Simulation summary

crystal; method; remark; result
free-standing 2H-WSe2 monolayer containing Ti_W beside V_Se; r2SCAN+rVV10; not checked against measurements; formation energy when neutral (from hcp Ti, bcc W and solid Se) 1.90 eV
Se-substitutional Y in freestanding ML 2H-MoSe2; rev-vdW-DF2; not checked against measurements; formation energy when neutral (from hcp Y and solid Se) 1.38 eV
a vacancy of Te beside a vacancy of Te in the same plane in free-standing monolayer GaTe; r2SCAN+rVV10; "depends on the cell's size; not checked against measurements"; "formation energy in the neutral charge state (μ_Te from bulk Te) 4.70 eV; E_form of the neutral defect, Ga-rich 3.26 eV; E_form of the neutral defect, Te-rich 4.70 eV"
NH2 on S's site in free-standing monolayer 2H-MoS2; r2SCAN+rVV10; "a lower bound, as the guest's own compounds aren't counted; not checked against measurements"; "neutral formation energy, Mo-rich, with N from N2 gas and H from H2 gas -0.12 eV; neutral formation energy, S-rich, with N from N2 gas and H from H2 gas 1.27 eV"
V-for-W substitution in 2% biaxially tensile-strained freestanding monolayer 2H-WS2; HSE06; "a hybrid suits the metal reservoir poorly; a lower bound, as the guest's own compounds aren't counted; not checked against measurements"; "defect formation energy in the neutral charge state, W-rich limit, bulk bcc V as the V reservoir -0.09 eV; defect formation energy in the neutral charge state, S-rich limit, bulk bcc V as the V reservoir -2.79 eV"
(OH)_Se in free-standing monolayer InSe; rev-vdW-DF2; not checked against measurements; formation energy when neutral (from O2 gas, H2 gas and solid Se) -1.01 eV
(O2)_Te in free-standing monolayer 2H-MoTe2; HSE06; "a lower bound, as the guest's own compounds aren't counted; not checked against measurements"; "neutral dopant formation energy in Mo-rich conditions with O2(g) as the O reference -2.17 eV; neutral dopant formation energy in Te-rich conditions with O2(g) as the O reference -1.67 eV"
silver adatom on free-standing single-layer 1T-SnS2; r2SCAN+rVV10; "depends on the cell's size; a carrier spreads over the cell; not checked against measurements"; formation energy of the neutral defect relative to bulk fcc Ag 1.38 eV
substitutional Sn on the Hf site in freestanding 1T-HfS2 monolayer; rev-vdW-DF2; not checked against measurements; formation energy when neutral (from α-Sn and hcp Hf) 4.12 eV
Ag on Pd's site beside a vacancy of Se in free-standing monolayer PdSe2 (pentagonal); r2SCAN+rVV10; "a lower bound, as the guest's own compounds aren't counted; not checked against measurements"; "defect formation energy in the neutral charge state, Se-rich limit, bulk fcc Ag as the Ag reservoir 2.21 eV; defect formation energy in the neutral charge state, Pd-rich limit, bulk fcc Ag as the Ag reservoir 2.46 eV"
substitutional Cr on the Pt site in freestanding 1T-PtSe2 monolayer; r2SCAN+rVV10; "a lower bound, as the guest's own compounds aren't counted; not checked against measurements"; "defect formation energy in the neutral charge state, Pt-rich limit, bulk bcc Cr as the Cr reservoir -0.16 eV; defect formation energy in the neutral charge state, Se-rich limit, bulk bcc Cr as the Cr reservoir -1.22 eV"
Bi atom occupying the N lattice site of a freestanding h-BN single layer; HSE06; "depends on the cell's size; a lower bound, as the guest's own compounds aren't counted; not checked against measurements"; "formation energy of the neutral defect (B-rich, Bi from solid Bi) 4.33 eV; formation energy of the neutral defect (N-rich, Bi from solid Bi) 7.00 eV"
Hf on Ti's site in free-standing monolayer TiS3; rev-vdW-DF2; "a lower bound, as the guest's own compounds aren't counted; not checked against measurements"; "Ti-rich formation energy for charge state q = 0, with hafnium supplied from its hcp metal -0.68 eV; S-rich formation energy for charge state q = 0, with hafnium supplied from its hcp metal -4.84 eV"
free-standing phosphorene monolayer with As at one P site; HSE06; not checked against measurements; "formation energy when neutral (from solid As and black P) 0.11 eV; formation energy when neutral (with P from the monolayer itself and the rest from the elements) 0.12 eV"